formula & case & functional & nearest-neighbour distance from adsorbate Al to surface Al [Å] & Al–C bond distance in the adsorbate [Å] & C–H bond distance in the adsorbate [Å] \\
\hline
Al(CH3) adsorbed on Al/Sc-terminated Al3Sc(111) precovered with 13.8 Al per nm² & 1.16 nm² cell & rev-vdW-DF2 & 2.60 & 1.97 & 1.10 \\